DFT results

Pbcn HfO2 (011) slab in vacuum (8 cation layers), hkl relative to a 4.9 Å × 5.7 Å × 5.2 Å cell, unpassivated by HSE06 on r²SCAN+rVV10 geometries (remark: not checked against measurements) => surface energy σ (mean of both faces) 1.71 J/m^2, ΔE vs. bulk monoclinic (P21/c) 569.8 meV per cation, bulk energy difference ΔE, parent phase minus monoclinic (P21/c) phase 65.5 meV per cation, magnitude of the vacuum potential step across the slab 0.01 eV
exchange equilibrium [TiO(OH)4]^2- + HF <=> [TiOF(OH)3]^2- + H2O in aqueous medium by r²SCAN-D4/SMD//B3LYP-D4 with no outer waters (remark: not checked against measurements, and ωB97M-V/SMD's mean absolute error on binding constants is 8.1 log units) => log10(Keq) at T = 25 °C 13.5
Si-doped Pca21 HfO2, 6.25% of cation sites, with (010)-layered dopants occupying adjacent cation planes in sequence, fully relaxed Hf30Si2O64 supercell by DFT-HSE06 (remark: not checked against measurements; the polar phase is strongly distorted) => computed bandgap (counting any defect levels) 6.21 eV
bare Ru(0001) substrate, ordered monolayer of the alcohol C4H10O (R-OH → RO* + ½ H2, R = butyl), 3.97 × 10¹⁴ molecules/cm², 1 per cell by BEEF-vdW on rev-vdW-DF2 geometries (remark: not checked against measurements) => grafting energy per molecule from the vapour onto the ungrafted surface (favourable when negative) -0.73 eV, work function of the bare surface 5.23 eV
AlH(CH3)I dissociation into AlHI and CH3 on the Al-terminated (110) surface of γ-TiAl by rev-vdW-DF2 (remark: this method missed its lab check) => activation energy (Ea) relative to the adsorbed reactant state 0.39 eV, transition-state energy referenced to the vapor-phase reactant -1.51 eV
Gd-doped wurtzite GaN with Gd on 25% of cation sites, stress-free, Ga36Gd12N48 SQS supercell, one configuration by DFT-PBEsol (remark: the same calculation in r2SCAN+rVV10 missed its lab check) => optical dielectric constant normal to the c-axis 6.64, ε∞ parallel to c 6.72
β-trisilicon tetranitride, hydrogen at the nitrogen position, 1 × 10²⁰ cm⁻³ defects of charge +2 at the N(2c) site on the C3 axis, excluding scattering by free carriers by PBEsol (partly with r²SCAN force constants) + T-matrix and Boltzmann transport (remark: the same calculation in r2SCAN missed its lab check on dopants that give free carriers; the defect's scattering is probably a little low; this method makes the pure crystal's conductivity far too high; rough, as a distortion around the defect is nearly unstable) => mean defect-induced phonon scattering rate at 2 THz 1.4 ns⁻¹, mean defect-induced phonon scattering rate at 3 THz 21 ns⁻¹, mean defect-induced phonon scattering rate at 4 THz 68 ns⁻¹, mean defect-induced phonon scattering rate at 6 THz 110 ns⁻¹, mean defect-induced phonon scattering rate at 8 THz 120 ns⁻¹, mean defect-induced phonon scattering rate at 12 THz 120 ns⁻¹
low-cristobalite SiO2 (101) facet terminated by single silanols at 4.9/nm², C atom (in C4H13N2OZr; bonded to 3 H and N; C-N 1.47 Å; one of 3 alike) of the adsorbed product of the step O-Zr(NMe2)3* + H2O → O-Zr(NMe2)2(OH)* + HNMe2 (earlier: Zr(NMe2)4 binds at O-H and loses NMe2 as HNMe2), adsorbate coverage of 0.61 per nm² by r²SCAN ΔSCF on r²SCAN+rVV10 geometries (remark: not checked against measurements; the product may have lower forms) => ΔEb(C 1s) vs. gas-phase Zr[N(CH3)2]4 (C bonded to 3 H and N) 0.05 eV, C 1s core-level shift in the initial-state approximation, referenced to C with 3 H and one N as bonded neighbors in gaseous Zr[N(CH3)2]4 0.58 eV, final-state (screening) part of the C 1s shift (relative to C bonded to 3 H and N in gaseous Zr(NMe2)4) -0.53 eV
(111) surface of silicon with every outermost atom terminated by a single hydrogen atom, etch step (*Si)Si(OH)3 + HF(g) → *SiH + SiF(OH)3(g) (HF breaking the last Si-Si back bond), lateral cell size: 1.15 nm² by HSE06-D3(BJ)//r²SCAN+rVV10 with a CCSD(T) cluster correction (remark: not checked against measurements) => ΔE_ads prior to reaction (< 0 when bound) -0.48 eV, reaction energy ΔEr (free reactants → free products) -1.28 eV, E(adsorbed products) − E(separated reactants) -1.54 eV, energy required to desorb the volatile reaction product 0.26 eV
Pt2Ta (Cmcm), lattice constants ordered c < b < a by r²SCAN + Boltzmann transport with electron-phonon scattering (remark: this method missed its lab check) => ρa(295 K), phonon-limited 27.1 μΩ-cm, phonon-limited electrical resistivity along b at 295 K 22.1 μΩ-cm, electrical resistivity due to phonon scattering at 295 K, current along c 19.7 μΩ-cm, phonon-limited resistivity 3/Tr(σ) at 295 K 22.6 μΩ-cm, electron mean free path at 295 K, ρλ/ρph 7.00 nm
gas-phase abstraction Ru(C2H5)Cp(CO)2 + CH3 → Ru(C2H4)Cp(CO)2 + CH4 by ωB97X-D3(BJ) => entropy change from separated reactants to the transition state on the doublet potential energy surface at 298 K and 1 bar -132.1 J/(mol K), ΔZPVE from the separated reactants to the doublet TS -3.6 kJ/mol
rutile TiO2 (P42/mnm), interstitial Pt by DFT-HSE06 (remark: a lower state may be missing; spin-orbit coupling matters here, and is left out; less sure for a partly filled d or f shell; the host's gap is unsure; this method missed its lab check) => (2+/4+) transition level above the valence band 2.50 eV, (2+/4+) transition level below the conduction band 0.91 eV